Formula, Space group, System, Functional, Remark, Result
monoclinic ordered Sn0.375Ge0.625Se, "Cm, No. 8", -, DFT-LDA, doubtful: it includes the strain energy of another functional's geometry, enthalpy of formation -0.3 eV per atom
hexagonal Pt2SnSi2, "P6_3/mmc, No. 194", -, BLYP, -, density of states N(E) averaged over approximately EF ± 0.4 eV 0.311 states/eV per atom
Ta3Sn, P4/mmm, "neutral Sn vacancy, 32-atom cell, Ta-rich", PET-OMAD-S (machine-learned potential), -, energy of formation 3.1 eV
ScAu8Ga2, C2/m, "(001) surface, 13.0 Å film", DFT (PBEsol), -, density of states N(E) averaged over approximately EF ± 0.2 eV 0.346 states/eV per atom
tetragonal Nb6MoCr, "I4/mmm, No. 139", "(100) slab, film 9.0 angstroms in thickness", SevenNet-0 (machine-learned potential), -, surface energy σ 2.3 J/m^2
Ti3Nb3Ge2Si, P-62m, "(10-10) surface, 5.9 Å film", MS-B86bl, -, workfunction 3.7 eV
monoclinic Be2ZnSe3, "Cc, No. 9", "(010) slab, film 11.3 angstroms in thickness", DFT-LDA, doubtful: it includes the strain energy of another functional's geometry, surface energy σ 0.7 J/m^2
monoclinic ordered Cd0.75Zn0.25Te, "Pm, No. 6", "neutral antisite Cd on the Zn sublattice (CdZn), cell size N_atoms = 32", DFT (r2SCAN), -, average nearest-neighbor outward relaxation at the defect site 0.152 Å; largest host-atom relaxation distance 0.160 Å
Zr6AlGaSe2, Amm2, -, hybrid DFT (HSE06), -, calculated energy gap 0.0 eV
hexagonal ZnWN2, "P6_3mc, No. 186", "Ta replacing W (TaW), 1 out of 8", DFT (r2SCAN), -, density of states N(E) averaged over approximately EF ± 0.4 eV 0.081 states/eV per atom
tetragonal CaZn3Ga, "I4mm, No. 107", "(100) slab, film 8.3 angstroms in thickness", DFT (r2SCAN), -, mean NN distance 2.573 Å; slab thickness between the outermost nuclei 6.592 Å; shortest nearest-neighbor distance 2.377 Å
trigonal HfZr2SiC4, "P3m1, No. 156", -, PET-OMat-S (machine-learned potential), -, enthalpy of formation -0.1 eV per atom